DFT results

* tetragonal SrLa₂Ag₃ in P4/mmm, no. 123: DFT (r2SCAN) resistivity at 300 K (a) 32 μΩ cm, resistivity at 300 K (c) 58 μΩ cm
* LaIrIn5 in P4/mmm: PBEsol+SOC resistivity at 300 K (a) 14 μΩ cm, resistivity at 300 K (c) 22 μΩ cm